Computed values

At the DFT (PBEsol) level, tetragonal Mg2K2AsSb (space group P4mm) (remark: doubtful) shows a hole effective mass m_h* harmonically averaged over directions of 0.545 m₀.

At the HSE06 hybrid DFT level, Hg2Zn5Se2Te5 (space group P1) shows a calculated largest energy gap near the Fermi level of 1.142 eV and a calculated electronic gap between occupied and empty levels of 1.142 eV.